rubidium cadmium tin iodide (Rb24Cd7SnI40) [I-4m2, no. 119] was studied in HSEsol, where its volume equals 43.8 Å^3/atom.
Within r2SCAN, the (11-21) facet of titanium niobium oxide (TiNb2O6) [P321, no. 150] is found to have a surface energy σ of 1.07 J/m2.
Within r2SCAN, neodymium osmium oxide (Nd6OsO12) [R-3, no. 148] (remark: 4f moments left out; the magnetic order is undecided) is found to have a net magnetization of 0.11 μB/atom.
Within G₀W₀@r2SCAN, pyroxene-type BiGaO3 is found to have a theoretical fundamental band gap from G₀W₀ of 3.48 eV.